Computed values

Crystal  Space group  System  Method  Remark  Result
orthorhombic Fe1 P1 Ta1 (2 1 0) surface  Pnma  top layer P, then Ta  DFT-r2SCAN  -  average surface stress (f_xx + f_yy)/2 (positive in tension) 3.2 N/m
Ba2LaInTe5  Cmc21  (010) surface, ending in Te over Te  r²SCAN+rVV10  -  occupied surface-state level above the bulk VBM 0.62 eV; average surface stress (f_xx + f_yy)/2 (positive in tension) 0.2 N/m
cubic ordered GaSb0.125As0.875  F-43m  antimony-on-gallium antisite, atomic position 16e: 0.62, 0.62, 0.62  r²SCAN with HSE06 band edges  further charges may be stable  spectral width of the emission at room temperature (e⁻ capture, initial q = +2) 0.23 eV
B2 FeCo  Pm-3m  dilute Ti solute  DFT-r2SCAN  it replaces Fe  ΔH_soln (at solute saturation) 0.18 eV; solute-induced volume change 3.5 Å³ per solute atom; impurity moment μ_imp -0.5 Bohr magnetons
La3Ti2O7  I4/mmm  (102) surface, ending in TiO2 over La  DFT-r2SCAN  -  surface energy σ 0.95 J m-2
orthorhombic La2 O8 S2 Ta3  Pnnm  carbon substitutional on oxygen, on the 4g position, fractional coordinates 0.13, 0.55, 0  r²SCAN with HSE06 band edges  further charges may be stable  no. of unpaired e⁻ (charge -1) 1; no. of unpaired e⁻ (charge -2) 0.00
monoclinic wolframite-type CuWO4 (1 0 0) surface  -  top layer half a layer of Cu, then O  DFT-r2SCAN  -  surface energy σ 0.82 J m-2
antiperovskite Sc3InN (1 1 0) surface  -  top layer ScInN, then 2 Sc  DFT-r2SCAN  -  E_vac − E_F 3.61 eV
tetragonal Al1 Pt2 Sb1 Ti2 (1 0 1) surface  I-42d  top layer Pt, then TiSb, from the bulk band edges  DFT-HSE06  -  CBM depth below vacuum 3.33 eV
rhombohedral Ba2 La1 O6 Sb1  R-3  antimony monovacancy  DD-RSH-CAM  -  charge-state transition level (3+/2+) referenced to the VBM 2.37 eV; charge-state transition level (3+/2+) under the CBM 4.87 eV; charge-state transition level (2+/+) referenced to the VBM 2.74 eV; charge-state transition level (2+/+) under the CBM 4.50 eV; charge-state transition level (+/-) referenced to the VBM 3.02 eV; charge-state transition level (+/-) under the CBM 4.22 eV
monoclinic Cr1 S4 V2 (1 0 0) surface  C2/m  top layer half a layer of Cr, then S  DFT-r2SCAN  -  vertical relaxation of surface chromium (negative towards the centre of the slab) -0.40 Å
Ga1 N1  -  defect pair of a scandium substitutional on gallium and a magnesium substitutional on gallium  DFT-HSE06  -  pair binding energy (> 0 is attractive) for (Mg_Ga-Sc_Ga)^{0} from Mg_Ga^{0} + Sc_Ga^{0} 0.02 eV; pair binding energy (> 0 is attractive) for (Mg_Ga-Sc_Ga)^{-} from Mg_Ga^{-} + Sc_Ga^{0} 0.01 eV
rhombohedral Ga1 O2 Pt1 (01-12) surface  R-3m  top layer O, then PtGa  DFT-r2SCAN  -  vertical relaxation of surface oxygen (negative towards the centre of the slab) 0.01 Å
monoclinic HfO2  -  defect pair of a tungsten substitutional on hafnium and a lutetium substitutional on hafnium  DFT-HSE06  shallow levels aren't counted  highest stable charge state 1 e; lower limit of the stable charge-state range -2 e
monoclinic Al2 B2 Fe3 (1 0 0) surface  P2/m  top layer Al, then Fe and FeAlB  DFT-r2SCAN  -  site-projected magnetic moment of the outermost Fe atoms 2.03 Bohr magnetons
Na3SiSe4  P21/c  As on Se's site, site 4e at 0.48 0.15 0.22, in the growth that favours it most  r²SCAN+rVV10 with HSE06 band edges  -  ΔE_f(q = +1) with the Fermi energy at the VBM 0.83 eV; ΔE_f(q = 0) with the Fermi energy at the VBM 1.40 eV; ΔE_f(q = -1) with the Fermi energy at the VBM 2.94 eV